Calculated properties

DFT-r2SCAN gives Cs2Ac2Se3S (#6) a direction-averaged optical dielectric constant of 4.370 and a directionally averaged long-wavelength refractive index of 2.091.

DFT-PBEsol gives Ge2BiInSe5 (#8) (remark: doubtful) a direction-averaged optical dielectric constant of 27.89 and a directionally averaged long-wavelength refractive index of 5.281.

DFT-PBEsol gives Rb2InLaS4 (P2/m) (remark: doubtful) a direction-averaged optical dielectric constant of 5.509 and a directionally averaged long-wavelength refractive index of 2.347.

DFT-r2SCAN predicts that Ag3VS2Se2 (Cmm2) (remark: doubtful) has a direction-averaged optical dielectric constant of 5.667 and a directionally averaged long-wavelength refractive index of 2.381.